* (100) tetragonal F1 Mn1 O3 Sr2 surface (P4/nmm), 3.8-Å-thick slab: MACE-MPA-0 (machine-learned potential) (remark: not the ground state) surface energy 0.68 J/m²
* (11-20) hexagonal Ag1 Pd1 surface (P-6m2), 5.6-Å-thick slab: BLYP (remark: doubtful: it includes the strain energy of another functional's geometry) surface energy 0.75 J/m²
* (110) orthorhombic Ba1 Pd1 Sr3 surface (Cmc2_1), 22.2-Å-thick slab: PET-MAD-S 1.6 (machine-learned potential) surface energy 0.50 J/m²
* CrB-type YGe (Cmcm), (110) surface, 7.9 Å film: PBEsol surface energy 1.70 J/m²
* (110) tetragonal Be1 Sb2 Si1 surface (I-42d), 10.2-Å-thick slab: HSE06 (remark: doubtful: it includes the strain energy of another functional's geometry) surface energy 0.83 J/m²
* (111) L12 TaRh3 surface, 11.1-Å-thick slab: HSE06 (remark: doubtful: it includes the strain energy of another functional's geometry) surface energy 2.73 J/m²
* (100) tetragonal ordered Ga0.4Al0.6Sb surface (I-4m2), 6.5-Å-thick slab: PET-MAD-S 1.6 (machine-learned potential) surface energy 0.64 J/m²
* (001) monoclinic Ir2 Y5 surface (C2/c), 7.1-Å-thick slab: CHGNet 0.3.0 (machine-learned potential) surface energy 0.84 J/m²
* TiRh5Ga4 (P4/mmm), (110) surface, 4.2 Å film: HSE12s (remark: doubtful: it includes the strain energy of another functional's geometry) surface energy 1.78 J/m²
* (11-20) rhombohedral Ag2 Sr1 Zn1 surface (R-3m), 6.8-Å-thick slab: HSE06 (remark: doubtful: it includes the strain energy of another functional's geometry) surface energy 0.69 J/m²
* (010) monoclinic C2 Sc2 V1 surface (C2/c), 9.7-Å-thick slab: r2SCAN surface energy 2.21 J/m²
* (010) monoclinic As1 Li1 S1 Se1 surface (Cm), 13.2-Å-thick slab: PBEsol surface energy 0.23 J/m²
* (100) monoclinic Nb2 Te3 surface (C2/m), 12.4-Å-thick slab: optB88-vdW (remark: doubtful: it includes the strain energy of another functional's geometry) surface energy 0.13 J/m²
* AuBiO2 (P21/m), (001) surface, 11.8 Å film: r²SCAN+D3(BJ) surface energy 0.39 J/m²
* (100) orthorhombic Al1 Au2 Ba6 surface (Fmmm), 8.5-Å-thick slab: r2SCAN surface energy 0.41 J/m²
* Ni8Cu3 (C2/m), (100) surface, 11.3 Å film: PBEsol surface energy 2.70 J/m²